DFT results

Zr2Se2S (C2/c) | r²SCAN | mean Bader charge on zirconium atoms: 1.85 e | mean Bader charge on selenium atoms: -1.18 e | mean Bader charge on sulfur atoms: -1.34 e
Ca2N2S (C2/c) | r²SCAN | ratio of bulk modulus to shear modulus: 1.97 | speed of longitudinal sound waves: 6.32 km/s | transverse speed of sound: 3.48 km/s | mean acoustic wave velocity: 3.87 km/s | Θ_D: 445 K | minimum phonon thermal conductivity: 1.1 W/(m·K)
EuZrSe3 (Pnma) | r²SCAN | imaginary part of the dielectric constant due to interband transitions at 3 eV: 9.2 | imaginary part of the dielectric constant due to interband transitions at 5 eV: 8.6
Y2NiGa7 (P4mm) | r²SCAN | nearest-neighbour Ni–Ga distance: 2.28 angstrom | Ga–Ga nearest-neighbor distance: 2.40 angstrom | nearest-neighbour Y–Ga distance: 3.09 angstrom
KCaCuH4 (P21/m) | r²SCAN | electron effective mass: 0.73 m_e
Y8PtIn2 (C2/m) | r²SCAN | average QTAIM atomic volume of Y: 23.2 Å³ | average QTAIM atomic volume of Pt: 43.0 Å³ | average QTAIM atomic volume of In: 44.1 Å³
Cu2SnSiTe4 (Fmm2) | r2SCAN+rVV10 | ΔH_f: -0.04 eV/atom
YPtSn2 (Cmcm) | r²SCAN | electric field gradient V_zz at Y: 4.67 ×10²¹ V/m² | η of the EFG at Y: 0.23
Sr2Pd3Ge4Si (P-4m2) | r²SCAN | ħω_p (intraband, unscreened): 4.34 eV | lowest principal unscreened plasma frequency: 2.33 eV | energy of the lowest plasmon mode: 13.27 eV | −ε′/ε″ (633 nm): 0.50 | solar absorptance at zero transmittance: 38 % | T_vis of a 10 nm film: 36 %
BaAl2GeO6 (C2/c) | HSE | calculated band gap: 5.85 eV
CaBiS2F (P4/nmm) | r2SCAN+rVV10 | ΔH_f: -1.99 eV/atom
SrAu9Al3 (C2/m) | r²SCAN | ΔH_f: -0.43 eV/atom
BaAg2SiTe3Se (Cm) | r2SCAN+rVV10 | centre of gravity of the occupied Te 5s states with respect to the top of the valence band: -11.71 eV | per-atom electron population of the occupied Te(5p) states: 4.7 | centre of gravity of the occupied Te 5p states with respect to the top of the valence band: -3.18 eV | per-atom electron population of the occupied Se(4p) states: 4.8 | centre of gravity of the occupied Se 4p states with respect to the top of the valence band: -3.59 eV
RbTlBr4 (Pnna) | r2SCAN+rVV10 | energy above hull (E_hull): 1 meV/atom | cohesive energy E_c: 2.60 eV/atom | density ρ: 4.56 g/cm^3 | formation energy with SOC: -1.076 eV/atom
ZrP2O6F2 (P-3m1) | r2SCAN+rVV10 | electron DOS effective mass: 1.8 m_e | conduction-band effective DOS at 300 K: 5.8e+19 per cm³ | energy separation to the next conduction band: 0.41 eV | hole eff. mass: 2.4 m_e | DOS effective mass m*_DOS (holes): 3.7 m_e | effective density of states at the valence band edge at 300 K: 1.8e+20 per cm³
NbFe4Zn (F-43m) | r²SCAN | C11: 257 GPa | C12: 113 GPa | C44: 106 GPa
YCoGeH (P4/nmm) | r²SCAN | total magnetic moment per atom: 0.00 μB/atom
HfTaGe (Pnma) | r²SCAN | magnitude of e²qQ/h at the Ta site: 834 MHz | highest-frequency Ta NQR line: 178 MHz | electric field gradient V_zz at Ge: 4.13 ×10²¹ V/m² | η of the EFG at Ge: 0.89 | magnitude of e²qQ/h at the Ge site: 19.6 MHz | highest-frequency Ge NQR line: 3.05 MHz
Sr2NiCuSb2 (P-6m2) | r2SCAN+rVV10 | G-modulus: 33.5 GPa | elastic modulus: 84.8 GPa | Poisson's ratio: 0.26 | density ρ: 5.91 g/cm^3 | bulk modulus (K): 57.4 GPa | universal anisotropy index A^U: 0.18
Sr5SnS6 (C2/m) | r2SCAN+rVV10 | mean Bader charge on strontium atoms: 1.52 e | mean Bader charge on tin atoms: 1.05 e | mean Bader charge on sulfur atoms: -1.44 e
SrAg4Sb2 (R-3m) | r²SCAN (remark: metallic, and in good metals electrons carry most of the heat) | ratio of bulk modulus to shear modulus: 4.39 | speed of longitudinal sound waves: 3.12 km/s | transverse speed of sound: 1.30 km/s | mean acoustic wave velocity: 1.48 km/s | Θ_D: 153 K | minimum phonon thermal conductivity: 0.39 W/(m·K)
HfPoSe4 (P2/m) | r2SCAN+rVV10 | per-atom electron population of the occupied Hf(5d) states: 2.6 | per-atom electron population of the occupied Po(6p) states: 3.0 | per-atom electron population of the occupied Se(4p) states: 4.5 | centre of gravity of the occupied Se 4p states with respect to the top of the valence band: -2.29 eV
KScPuCl6 (P-31c) | r2SCAN+rVV10 | effective density of states at the valence band edge at 300 K: 2e+21 per cm³ | splitting between the top valence band and the next same-spin band: 0.00 eV
MgTiNiRh (F-43m) | r²SCAN | logarithmic volume derivative of the magnetic moment: 9.36 | bulk modulus (K): 153 GPa
Ca2MnAsO6 (P21/m) | r2SCAN+U | electron effective mass: 1.20 m_e
Mg3IrPt2 (P4/mmm) | r²SCAN | nearest-neighbour Mg–Ir distance: 2.67 angstrom | nearest-neighbour Mg–Pt distance: 2.71 angstrom
Zr6MoRu5 (Cmmm) | r²SCAN (remark: metallic, and in good metals electrons carry most of the heat) | ratio of bulk modulus to shear modulus: 2.21 | speed of longitudinal sound waves: 5.73 km/s | transverse speed of sound: 3.04 km/s | mean acoustic wave velocity: 3.40 km/s | Θ_D: 390 K | minimum phonon thermal conductivity: 0.98 W/(m·K)
Cu2ScSe3 (C2/m) | r²SCAN | G-modulus: 20.4 GPa | elastic modulus: 53.4 GPa | Poisson's ratio: 0.31 | density ρ: 5.40 g/cm^3 | bulk modulus (K): 44.5 GPa | universal anisotropy index A^U: 0.58
YZn11Si (C2/m) | r²SCAN | mean Bader charge on yttrium atoms: 1.60 e | mean Bader charge on zinc atoms: -0.09 e | mean Bader charge on silicon atoms: -0.57 e
NaAl11O17 (R3m) | r2SCAN shifted to the HSE06 gap | static index of refraction (electronic only): 1.61 | high-frequency dielectric constant: 2.59 | optical constant n at 589 nm: 1.62 | birefringence in the long-wavelength limit: 0.003 | optical anisotropy Δn (589 nm): 0.003 | Abbe value: 78; vs observed: NaAl11O17 (β-alumina, P63/mmc): refractive index 1.635 (at 589 nm, least principal value)
LaHf2F11 (Ibam) | r²SCAN | calculated direct gap E_g,dir with spin-orbit coupling included: 7.20 eV
Rb2TlTaSe4 (I-42m) | r2SCAN+rVV10 | per-atom electron population of the occupied Rb(4p) states: 6.0 | centre of gravity of the occupied Rb 4p states with respect to the top of the valence band: -10.33 eV | per-atom electron population of the occupied Tl(6s) states: 1.9 | centre of gravity of the occupied Tl 6s states with respect to the top of the valence band: -3.90 eV | per-atom electron population of the occupied Tl(6p) states: 1.0 | per-atom electron population of the occupied Ta(5d) states: 3.7